DFT results

Task: estimate the PBEsol result for the (101) surface of Ta₄NbW [No. 123] (9.3 Å slab).
Answer: surface energy per unit area 3.06 J m⁻²

Q: What does DD-RSH-CAM give for CdZn₆S₇ [No. 5]?
A: The theoretical largest spacing between adjacent energy levels near the Fermi level is 3.753 eV and the theoretical E_LUMO − E_HOMO is 3.753 eV.

Task: estimate the vdW-DF-cx result for Ti₃Au₃Zn₃AlGa₂ [No. 2].
Answer: theoretical energy band gap 0.00 eV

Task: estimate the r2SCAN result for the (110) surface of NiAu₂ [No. 139] (10.0 Å slab) (remark: doubtful: it includes the strain energy of another functional's geometry).
Answer: surface energy per unit area 1.37 J m⁻²

Experimentally, undoped MgSe (zinc blende, F-43m) has a band gap of 4.05 eV (300 K).
Q: What does HSEsol give for a substitutional Ti impurity at the Mg site (TiMg) in rock salt magnesium selenide (site fraction 1/16) (remark: doubtful: the run may have ended in a false, metastable or unconverged electronic or spin state)?
A: The theoretical largest spacing between adjacent energy levels near the Fermi level is 1.216 eV and the theoretical E_LUMO − E_HOMO is 0.773 eV.

Q: What does PET-OMat-S (machine-learned potential) give for CaIrFeGe₂ [No. 119]?
A: The min. optical phonon freq. at Γ (imag. as negative) is 106.5 cm^-1.

Task: estimate the OFR2 result for KLi₂Au₃P₂ [No. 166].
Answer: formation energy -0.42 eV/atom

Task: estimate the PBEsol result for the (010) surface of Ti6TaIn5 [Cmmm] (19.7 Å film).
Answer: electron work function 4.36 eV